First-principles data

rev-vdW-DF2 run on O3 adsorbed on bare Ru(10-10), coverage 1.09 per nm², intact (remark: at best metastable, as a reacted form is lower in r2SCAN+rVV10) finished: shortest O(adsorbate)-Ru(surface) bond length = 1.90 Å